Calculated properties

We ran isotropic Eliashberg theory in r2SCAN on Ir2CaSi2 (I4/mmm) and found that its T_c (iso. Eliashberg, r2SCAN) is 0.0 K.

We ran isotropic Eliashberg theory in r2SCAN on Ti5AlC3H (R3m) and found that its T_c (iso. Eliashberg, r2SCAN) is 0.1 K.

When In2PdTe3 (R-3m) is calculated with isotropic Eliashberg theory in r2SCAN, the T_c (iso. Eliashberg, r2SCAN) is 4.7 K.

When NaIr2Si2 (I4/mmm) is calculated with isotropic Eliashberg theory in r2SCAN, the T_c (iso. Eliashberg, r2SCAN) is 0.6 K.